When Ca₂NF (calcium nitride fluoride) [Fd3̄m, no. 227] is calculated with r2SCAN, the mean electron mass is 0.51 m_e.

When Fe₂CdAsO₄ [C2/c, no. 15] is calculated with r²SCAN+U, the mean electron mass is 0.16 m_e.

We ran r²SCAN+rVV10 on In₄HgBr₄ [C2/m, no. 12] and found that its mean electron mass is 0.38 m_e.

We ran r2SCAN on Nb₄AmKO₁₂ [Amm2, no. 38] and found that its mean electron mass is 10.00 m_e.

When V₃Zn₂O₈ [P1̄, no. 2] is calculated with r²SCAN+U, the mean electron mass is 5.00 m_e.

When Mn₂NiCl₆ [C2/m, no. 12] is calculated with r²SCAN+U+rVV10, the mean electron mass is 7.00 m_e.

We ran r2SCAN on TaAsO₄ [Pc, no. 7] and found that its mean electron mass is 1.50 m_e.

When BaInSb [Cm] is calculated with r²SCAN+rVV10, the mean electron mass is 0.51 m_e.

We ran r²SCAN+rVV10 on C12H15ClO3S [C2] and found that its mean electron mass is 1.90 m_e.

When C₈H₆O₄ [P1̄, no. 2] is calculated with r²SCAN+rVV10, the mean electron mass is 3.80 m_e.

When C₁₇H₁₂BrClN₂O [P1̄, no. 2] is calculated with r²SCAN+rVV10, the mean electron mass is 24.00 m_e.

When Cr₂SrK₂O₈ [R3̄m, no. 166] is calculated with r2SCAN, the mean electron mass is 4.50 m_e.

When Ca₄SiI₄ [C2/m, no. 12] is calculated with r²SCAN+rVV10, the mean electron mass is 0.51 m_e.

When InLaPo₂ [Amm2, no. 38] is calculated with r²SCAN+rVV10, the mean electron mass is 0.20 m_e.

We ran r²SCAN+rVV10 on FrIBr₂ [R3̄m, no. 166] and found that its mean electron mass is 0.79 m_e.

We ran r2SCAN on Cd₂HgCs₃F₉ [P3̄m1, no. 164] and found that its mean electron mass is 0.47 m_e.